DFT results

Compound; Symmetry; System; Method; Remark; Result
tetragonal ordered Mg0.5Zn0.5Zr2; P4/mmm, tetragonal; -; DFT (r2SCAN); doubtful: it relaxed to a cell whose proportions differ from the given one's by over 8%; formation energy -0.10 eV/atom
NaLaRuH6; F-43m; neutral H interstitial, 72-atom cell; hybrid DFT (HSE06); -; "calculated widest gap in the density of states around E_F 3.416 eV; calculated highest occupied to lowest unoccupied eigenvalue gap 0.000 eV"
tetragonal TiTaSn4; I4/mcm, tetragonal; vanadium-on-Ta substitution, 1 of 4 replaced; WC; doubtful: it includes the strain energy of another functional's geometry; ΔE_sub -0.09 eV
MgIr2; P63/mmc; neutral Mg-on-Ir antisite (6-fold site), 36-atom cell, Ir-rich; r2SCAN+D3(BJ)-ATM; -; energy of formation 1.11 eV